DFT results

## Zr$_6$CN$_5$ (C2/m, #12)
DFT (r2SCAN) results
formation energy: -1.86 eV per atom